{"compound": "TiZrS6", "system": "sheet, biaxial strain ε∥ = +4.5%", "method": "LDA", "remark": "doubtful", "electron affinity [eV]": 5.4}
{"compound": "MoHfN2", "space_group": "P-6m2", "system": "(0001)-plane biaxial strain: -2%", "method": "r²SCAN", "volume [Å³/atom]": 11}
{"compound": "Ga4P2AsSb", "space_group": "Cm", "system": "keeping the In4P2AsSb lattice", "method": "GGA-PBE", "mean distance to the nearest neighbour [Å]": 2.606, "mean distance from the Ga site to its 4 nearest neighbours [Å]": 2.680}
{"compound": "Ga3InN4", "space_group": "Cm", "system": "(100)-plane biaxial strain: +0.5%", "method": "GGA-PBE", "longest distance from Ga to its first shell of neighbours [Å]": 2.050, "strain normal to the (100) plane [%]": -0.257}
{"compound": "V2Co", "space_group": "Fm-3m", "method": "GGA-PBE", "density of states within about 0.2 eV of the Fermi level [states/eV per atom]": 1.750, "mean Fermi velocity [10⁵ m/s]": 2.392}
{"compound": "HfZr2N3", "space_group": "Cmcm", "system": "-2% biaxial strain in the (001) plane", "method": "LAK", "computed band gap [eV]": 0.0}
{"compound": "Ni16Mn6P7", "space_group": "Fm-3m", "method": "GGA-PBE", "formation energy [eV/atom]": -0.4}
{"compound": "NbSSe", "space_group": "R3m", "method": "PBE+D3(BJ)", "density [g/cm³]": 5.737, "mean distance to the nearest neighbour [Å]": 2.505, "lattice constant a [Å]": 3.360, "lattice constant c [Å]": 18.12, "mean distance from the Nb site to its 6 nearest neighbours [Å]": 2.530}